According to LDA, Sr3CaAu8Al4 [Imm2] (remark: doubtful: it includes the strain energy of another functional's geometry) has a mixing enthalpy with respect to P63/mmc CaAu2Al and P63/mmc SrAu2Al of 12.64 meV/atom.